Simulation summary

| compound | case | method | remark | favored charge state at E$_F$ = E$_V$ of monoclinic HfO$_2$ [e] | equilibrium charge state q for E$_F$ at the monoclinic HfO$_2$ CBM [e] |
|---|---|---|---|---|---|
| Hf on Si's site near the interface of monoclinic HfO2(001) on amorphous SiO2 | 2.6 Å into the amorphous SiO2 from interface 2, at a site bonded to 4 O | TASK | one site in one model; shallow levels aren't counted; includes a wider rearrangement of the stack; its depth differs with its charge | 2 | 0.00 |